Simulation summary

MgZnSe2 (P63mc), (10-10) face, 10.8 Å thick layer | GGA-PBE | computed E_g 1.76 eV
wurtzite CdO (P63mc), (11-20) surface, 5.5 Å film | GGA-PBEsol | surface energy 0.88 J m⁻² [expt.: CdO (Fm-3m): mean surface energy 0.5 J/m² (rough surface enthalpy from heat of dissolution of powder, heat of solution calorimetry)]
TaGeSi (C2) | GGA-PBEsol | near-Fermi-level density of states (DOS, window half-width ≈ 0.2 eV) 0.391 states/eV per atom
θ-Al2Cu, (100) face, 8.9 Å thick layer | LDA | WF 4.36 eV
AgCrSeTe (R3m), (11-20) face, 3.8 Å thick layer | GGA-PBEsol | maximum atom-resolved spin moment 3.264 Bohr magnetons
InGaS2 (Pmn21), (100) surface, 3.8 Å film | GGA-PBEsol | mean nearest-neighbour distance 2.413 Å | distance between the top and bottom atomic planes of the slab 2.892 Å | closest atom–atom distance 2.308 Å
stolzite (PbWO4), (001) face, 14.9 Å thick layer | rev-vdW-DF2 | electron affinity χ 4.26 eV
Sn2ZnO3, neutral Sn-on-Zn antisite in a sheet, 36-atom cell, from the pure elements | r²SCAN (remark: doubtful: it relaxed to a cell whose proportions differ from the given one's by over 8%) | formation enthalpy 0.11 eV
WGeSi (I4mm), neutral Ge-on-W antisite, 27-atom cell, from the pure elements | r²SCAN (remark: doubtful: it includes the strain energy of another functional's geometry) | formation enthalpy 4.78 eV
face-centered cubic Ru, (110) face, 6.7 Å thick layer | GGA-PBE | WF 4.38 eV [expt.: Ru (hcp, P63/mmc): work function 4.8 eV (polycrystal)]
SiGe (Pmna), (100) face, H-terminated 4.0 Å slab | GGA-PBE | γ (relative to bulk and molecular H2) 0.218 J m⁻²
MnP-type PdGe (Pnma), neutral Ge interstitial, 32-atom cell | GGA-PBEsol | near-Fermi-level density of states (DOS, window half-width ≈ 0.4 eV) 0.318 states/eV per atom
Fe2Co3NiO8 (R-3m) | PET-OMat-S (machine-learned potential) | isotropic shear modulus μ (Hill approximation) 82.03 GPa | VRH Young's modulus 212.0 GPa | largest normal-mode wavenumber at the simulation cell's Brillouin-zone center 635.2 1/cm | energy relative to the composition-weighted average of FeNi2O4 and FeCo2O4 in their Fd-3m forms -28.27 meV atom⁻¹ | Voigt-Reuss-Hill Poisson ratio ν_VRH 0.292 | speed of sound (longitudinal, polycrystalline) 7.036 km/s
TaNbV4N6 (Amm2) | GGA-PBEsol | E_f -1.28 eV atom⁻¹
MgPbO3 (R3c), (11-20) face, 8.1 Å thick layer | GGA-PBEsol | IP 6.89 eV
zinc-blende ZnTe | GGA-PBE | E_f -0.46 eV atom⁻¹ [expt.: formation enthalpy -117.57 kJ/mol, or -0.60927 eV/atom]
MgZn5O6 (P3m1), Al substituting for Zn (AlZn) (site 2 of 5), on 1 of 15 sublattice sites | LDA (remark: doubtful: it includes the strain energy of another functional's geometry) | substitutional energy -2.71 eV
Cs2ZrBr3I3 (R3m), neutral missing Zr atom (VZr), 36-atom cell, chemical potentials of the pure elements | LDA (remark: doubtful: it includes the strain energy of another functional's geometry) | formation enthalpy 8.32 eV
Ga4Al3InO12 (R3) | LDA (remark: doubtful: it includes the strain energy of another functional's geometry) | energy relative to the composition-weighted average of GaAlO3 and GaInO3 in their R-3 forms 30.64 meV atom⁻¹
CdZnO2 (R3m), (11-20) face, 8.3 Å thick layer | LDA | surface energy 0.91 J m⁻²
orthorhombic SnSe (Pnma) | HSE06@PBE | computed minimum direct band gap 1.147 eV [expt.: smallest direct gap 1.3 eV (bulk)]
ZrCuSiP (P4/nmm), (100) surface, 5.3 Å film | GGA-PBEsol | surface energy 2.11 J m⁻²
Pd3RuPt2Si3 (Amm2) | vdW-DF-C09 (remark: doubtful: it includes the strain energy of another functional's geometry) | E_f -0.63 eV atom⁻¹
GeSi3O8 (Cmmm), neutral missing O atom (VO) (site 2 of 3), 24-atom cell, chemical potentials of the pure elements | r²SCAN | formation enthalpy 5.77 eV